CuGeSbTe (R3m, #160), +2.4% shear strain between [0001] and [11-20] by TASK → density of states within about 0.2 eV of the Fermi energy 0.132 states/eV per atom
NaLuO2 (P63/mmc, #194), +2% uniaxial strain along [1-100], other dimensions held by HSE06 → calculated band gap 5.1 eV
LiGeNO (Pmmn, #59) by r2SCAN → volume per atom 9 Å³ per atom
Ba2Cu3Ga (Pmm2) by PBEsol → density of states within about 0.2 eV of the Fermi energy 0.611 states/eV per atom, G_Hill 15.37 GPa, Young's modulus E in the Hill approximation 41.28 GPa, isotropic Poisson ratio (VRH) 0.343, isotropic aggregate VP 3.239 km s⁻¹, transverse wave speed cT in a polycrystalline solid 1.584 km s⁻¹
LiHgBiF6 (P3, #143) by DSH → calculated band gap 6.6 eV
Al3N2P (P3m1, #156) by SevenNet-l3i5 (machine-learned potential) (remark: without LO-TO splitting) → highest-frequency Γ mode without LO–TO splitting 710 1/cm
LiBaAs (P-6m2) by HSE06 → calculated band gap 1.2 eV
Hf4AlP (I422, #97) by PBEsol → electrical resistivity at 300 K 32 uOhm cm